First-principles data

ZrTi2N (Cmmm) | DFT (r2SCAN) | bulk elastic modulus 148 GPa
LiTh2N3 (Immm) | DFT (PBEsol) | bulk elastic modulus 162 GPa
Hf2BN (R-3m) | DFT (r2SCAN) | bulk elastic modulus 234 GPa
Th13O14Te12 (P-3m1) | r2SCAN+rVV10 | bulk elastic modulus 42 GPa
SrLaMgSbO6 (Pc) | DFT (r2SCAN) | bulk elastic modulus 141 GPa
LaAlN2 (P3121) | DFT (r2SCAN) | bulk elastic modulus 150 GPa
SiSe2 (P21/c) | DFT (r2SCAN) | bulk elastic modulus 10 GPa
NaSrPaZrO6 (P-1) | DFT (r2SCAN) | bulk elastic modulus 123 GPa
Li2Pd2In (P-3m1) | r2SCAN+rVV10 | bulk elastic modulus 57 GPa
LiPaO3 (Cmcm) | DFT (r2SCAN) | bulk elastic modulus 134 GPa
PdMo13S26 (R3) | r2SCAN+rVV10 | bulk elastic modulus 56 GPa
BaMgTe2 (Pnma) | DFT (r2SCAN) | bulk elastic modulus 30 GPa
Sc6Ni13Pt3Si7 (R3m) | DFT (r2SCAN) | bulk elastic modulus 180 GPa
Y4Hf5N10 (C2/m) | DFT (r2SCAN) | bulk elastic modulus 202 GPa
Cs3Bi2(PO4)3 (C2/c) | DFT (r2SCAN) | bulk elastic modulus 37 GPa
Nd3Cu4Ge4 (Immm) | DFT (r2SCAN) | bulk elastic modulus 98 GPa
Zr2Te (P4/nmm) | r2SCAN+rVV10 | bulk elastic modulus 63 GPa
InTi4N3 (P6_3/mmc) | DFT (r2SCAN) | bulk elastic modulus 203 GPa
BaNd2PdO5 (P4/mbm) | r2SCAN+rVV10 | bulk elastic modulus 138 GPa
Tl6W2TeO18 (P4_2/mnm) | r2SCAN+rVV10 | bulk elastic modulus 153 GPa
Ta3O2 (P4/mmm) | DFT (r2SCAN) | bulk elastic modulus 235 GPa
Ni3Ga2Te2 (R-3m) | DFT (r2SCAN) | bulk elastic modulus 45 GPa
AgAuAl2O4 (R-3m) | DFT (r2SCAN) | bulk elastic modulus 184 GPa
Bi2AuTe5 (R-3m) | r2SCAN+rVV10 | bulk elastic modulus 49 GPa